Simulation summary

AlNaS2 (I-42d, No. 122) by diffusion Monte Carlo on cohesion (with LDA's fixed nodes) -> diffusion Monte Carlo cohesive energy 4.09 eV/atom
BaTe3 (barium tritelluride) (P-42_1m, No. 113) by diffusion Monte Carlo on cohesion (with LDA's fixed nodes) -> diffusion Monte Carlo cohesive energy 3.37 eV/atom
Sc4C3 (I-43d, No. 220) by diffusion Monte Carlo on cohesion (with LDA's fixed nodes) -> diffusion Monte Carlo cohesive energy 6.00 eV/atom
Sr6P3N (R-3, No. 148) by diffusion Monte Carlo on cohesion (with LDA's fixed nodes) -> diffusion Monte Carlo cohesive energy 3.56 eV/atom
sodalite-type tetracalcium trialuminate by diffusion Monte Carlo on cohesion (with LDA's fixed nodes) -> diffusion Monte Carlo cohesive energy 6.16 eV/atom
β-Y2Si2O7 (C2/m) by diffusion Monte Carlo on cohesion (with LDA's fixed nodes) -> diffusion Monte Carlo cohesive energy 6.99 eV/atom
As2Te2S (R-3m, No. 166) by diffusion Monte Carlo on cohesion (with LDA's fixed nodes) -> diffusion Monte Carlo cohesive energy 2.67 eV/atom
(CH6N3)(C3H2O5N5)·H2O (P-1) by diffusion Monte Carlo on cohesion (with LDA's fixed nodes) -> diffusion Monte Carlo cohesive energy 4.19 eV/atom
BaSCl (Immm, No. 71) by diffusion Monte Carlo on cohesion (with LDA's fixed nodes) -> diffusion Monte Carlo cohesive energy 4.38 eV/atom
orthorhombic beryllium silicon nitride by diffusion Monte Carlo on cohesion (with LDA's fixed nodes) -> diffusion Monte Carlo cohesive energy 5.86 eV/atom
alpha-sodium dodecahydrododecaborate by diffusion Monte Carlo on cohesion (with LDA's fixed nodes) -> diffusion Monte Carlo cohesive energy 4.307 eV/atom
Ca4As2S (I-42d, No. 122) by diffusion Monte Carlo on cohesion (with LDA's fixed nodes) -> diffusion Monte Carlo cohesive energy 3.86 eV/atom
Y2SrSi3O10 (P-1, No. 2) by diffusion Monte Carlo on cohesion (with LDA's fixed nodes) -> diffusion Monte Carlo cohesive energy 6.766 eV/atom
Y2O2(CN2) (yttrium dioxymonocyanamide) (P6_3/mmc, No. 194) by diffusion Monte Carlo on cohesion (with LDA's fixed nodes) -> diffusion Monte Carlo cohesive energy 6.88 eV/atom
urea (CH4ON2) (P-42_1m, No. 113) by diffusion Monte Carlo on cohesion (with LDA's fixed nodes) -> diffusion Monte Carlo cohesive energy 4.23 eV/atom
monetite (dibasic calcium phosphate) (P1, No. 1) by diffusion Monte Carlo on cohesion (with LDA's fixed nodes) -> diffusion Monte Carlo cohesive energy 5.28 eV/atom
Na2BO2(OH) (Pnma) by diffusion Monte Carlo on cohesion (with LDA's fixed nodes) -> diffusion Monte Carlo cohesive energy 4.73 eV/atom
BaCaMgP2 (Cmc21) by diffusion Monte Carlo on cohesion (with LDA's fixed nodes) -> diffusion Monte Carlo cohesive energy 3.60 eV/atom
monoclinic scandium oxyfluoride (P2_1/c, No. 14) by diffusion Monte Carlo on cohesion (with LDA's fixed nodes) -> diffusion Monte Carlo cohesive energy 6.544 eV/atom
Ca2AsI (R-3m, No. 166) by diffusion Monte Carlo on cohesion (with LDA's fixed nodes) -> diffusion Monte Carlo cohesive energy 3.65 eV/atom
zircon-type scandium orthophosphate (I4_1/amd, No. 141) by diffusion Monte Carlo on cohesion (with LDA's fixed nodes) -> diffusion Monte Carlo cohesive energy 6.33 eV/atom
Na2SiTeO6 (R3, No. 146) by diffusion Monte Carlo on cohesion (with LDA's fixed nodes) -> diffusion Monte Carlo cohesive energy 4.46 eV/atom
SrBr2 (strontium bromide) (Pnma, No. 62) by diffusion Monte Carlo on cohesion (with LDA's fixed nodes) -> diffusion Monte Carlo cohesive energy 4.04 eV/atom; vs measured: SrBr2 (P4/n): cohesive energy = 263.6 kcal/mol
Li3ScCl6 (C2) by diffusion Monte Carlo on cohesion (with LDA's fixed nodes) -> diffusion Monte Carlo cohesive energy 3.891 eV/atom